When monoclinic ordered Ga0.6Al0.4As0.6P0.4 in Cm, No. 8 is calculated with SG4, the volume is 21.6 Å³ per atom.
When Cd2PbSSeTe in I4mm is calculated with LDA, the volume is 24.0 Å³ per atom.